DFT results

compound	symmetry	system	method	remark	result
GeO2	-	(001) film, about 10 Å thick, with Se for the outermost O	DFT-PBEsol	doubtful	vacuum work function 4.89 eV
CeOsSi3	I4mm	(100) surface, 8.3 Å film	mBEEF	-	vacuum work function 4.36 eV
15R-SiC	-	magnesium incorporated on the silicon sublattice (MgSi) (site 4 of 5), substituted fraction x = 1/35	DFT-PBEsol	-	substitutional energy 4.61 eV
Zr3TiCd2Au2	P21/m	-	PET-OMat-S (machine-learned potential)	-	ΔE_f -0.28 eV atom⁻¹
YHSe2	P21/m	sheet, 1 layer	r²SCAN+rVV10	-	ionization potential 6.25 eV
NiPt	P3m1	(11-20) surface, 4.0 Å film	DFT (LDA)	-	vacuum work function 5.13 eV
Au4AgZn2Al	R-3m	-	DFT-r2SCAN	-	unit cell dimension a 4.489 Å; lattice constant c 22.34 Å
NiBi4	P4/nbm	(100) surface plane, 6.5 Å thick film	DFT-PBEsol	-	DOS within ~0.2 eV of E_F 0.622 states/eV per atom
IrCo4	I4/mmm	neutral Co vacancy (next to 12 Co), 25-atom cell, Co-rich	DFT-PBEsol	-	defect formation energy 1.99 eV
CsLi2BaBr5	P4/mmm	sulfur incorporated on the bromine sublattice (SBr) (6-fold site), substituted fraction x = 1/20	DFT-PBEsol	-	computed largest energy gap near the Fermi level 3.492 eV; computed E_LUMO − E_HOMO 0.000 eV
Al5PAsSb3	Imm2	(010) surface plane, 4.2 Å thick film	DFT-PBEsol	-	E_surf 0.59 J/m^2
MgLaNO	Pca21	-	DFT-HSE06	-	volume per atom 15.7 Å^3/atom
Ag4Cu	Pmmm	(110) surface plane, 9.1 Å thick film	r²SCAN+SOC	-	vacuum work function 4.44 eV
Sc3TiN4	Cmmm	oxygen incorporated on the nitrogen sublattice (ON) (next to 5 Sc and 1 Ti), substituted fraction x = 1/16	DFT-r2SCAN	-	unit cell dimension a 6.253 Å; cell parameter along the b axis 8.851 Å; lattice constant c 3.118 Å; average distance from the impurity site to the 6 nearest atoms 2.254 Å; ΔV_atom/V_atom -0.055 %
ScHf2Zn9	C2/m	(100) surface plane, 8.4 Å thick film	DFT-r2SCAN	-	vacuum work function 4.10 eV
Ga3Al2P2Sb3	Cm	-	PET-OMat-S (machine-learned potential)	-	frequency of the lowest Γ-point optical mode (negative values denote imaginary frequencies) 50.13 1/cm
Ca6Mg2N	Fm-3m	(111) surface, 11.8 Å film	DFT-r2SCAN	-	computed band-gap energy 0.00 eV
HfZr5N5	P-1	-	r²SCAN+SOC	-	DOS within ~0.4 eV of E_F 0.367 states/eV per atom
CsPb2Cl5	Immm	(100) surface plane, 4.3 Å thick film	DFT-PBEsol	-	computed E_g (direct) 3.763 eV
InGa3P3Sb	Pm	-	DFT-PBEsol	-	K_0 68 GPa
TaNb2Mo13	P4/mmm	-	DFT-HSE06	-	energy of mixing ΔE_mix (reference states: Nb3Mo13 and Ta3Mo13, both in space group Pm-3m) -0.106 meV/atom
Na3TaS4	I-42m	(100) surface plane, 6.2 Å thick film	DFT-r2SCAN	-	computed E_g (direct) 3.062 eV
L21 TmAg2In	-	-	r²SCAN+SOC	-	computed band-gap energy 0.00 eV
ordered Ge0.5Si2.5N4	I-4	neutral native nitrogen interstitial (N_i), 28-atom simulation cell	r²SCAN+rVV10	-	net spin magnetic moment per cell 1 μB; largest single-site spin moment (m_max) 0.383 μB